MoP (P-6m2), B trapped at a vacancy of P | r2SCAN+rVV10 on rescaled r2SCAN geometries (remark: not checked against measurements) | common logarithm of the vacancy content per matrix atom that puts half of the B in B–vacancy complexes at 100 °C: -61.2 | common logarithm of the vacancy content per matrix atom that puts half of the B in B–vacancy complexes at 400 °C: -34.1 | common logarithm of the vacancy content per matrix atom that puts half of the B in B–vacancy complexes at 800 °C: -21.5
Nb4N3 (I4/mmm), B trapped at a vacancy of Nb, the lowest of the inequivalent Nb sites | r2SCAN+rVV10 on rescaled r2SCAN geometries (remark: not checked against measurements; a site further from the vacancy may bind it more) | common logarithm of the vacancy content per matrix atom that puts half of the B in B–vacancy complexes at 100 °C: -2.8 | common logarithm of the vacancy content per matrix atom that puts half of the B in B–vacancy complexes at 400 °C: -2.0 | common logarithm of the vacancy content per matrix atom that puts half of the B in B–vacancy complexes at 800 °C: -1.6
tetragonal IrO2 (P4_2/mnm), boron trapped by the oxygen vacancy | PBEsol on rescaled r2SCAN geometries (remark: not checked against measurements) | common logarithm of the vacancy content per matrix atom that puts half of the B in B–vacancy complexes at 100 °C: -13.6 | common logarithm of the vacancy content per matrix atom that puts half of the B in B–vacancy complexes at 400 °C: -7.8 | common logarithm of the vacancy content per matrix atom that puts half of the B in B–vacancy complexes at 800 °C: -5.1
orthorhombic ZrSi2 (Cmcm), boron trapped by the zirconium vacancy | r2SCAN meta-GGA (remark: not checked against measurements) | common logarithm of the vacancy content per matrix atom that puts half of the B in B–vacancy complexes at 100 °C: -20.6 | common logarithm of the vacancy content per matrix atom that puts half of the B in B–vacancy complexes at 400 °C: -11.9 | common logarithm of the vacancy content per matrix atom that puts half of the B in B–vacancy complexes at 800 °C: -7.9
cubic VC (Fm-3m), boron trapped by the carbon vacancy | RPBE on rescaled r2SCAN geometries (remark: not checked against measurements; run without spin, though r2SCAN would give the crystal moments) | common logarithm of the vacancy content per matrix atom that puts half of the B in B–vacancy complexes at 100 °C: -9.0 | common logarithm of the vacancy content per matrix atom that puts half of the B in B–vacancy complexes at 400 °C: -5.0 | common logarithm of the vacancy content per matrix atom that puts half of the B in B–vacancy complexes at 800 °C: -3.2
cubic Nb (Im-3m), one boron atom captured by a single vacancy | r2SCAN+rVV10 on rescaled r2SCAN geometries (remark: not checked against measurements) | common logarithm of the vacancy content per matrix atom that puts half of the B in B–vacancy complexes at 100 °C: -23.0 | common logarithm of the vacancy content per matrix atom that puts half of the B in B–vacancy complexes at 400 °C: -13.6 | common logarithm of the vacancy content per matrix atom that puts half of the B in B–vacancy complexes at 800 °C: -9.3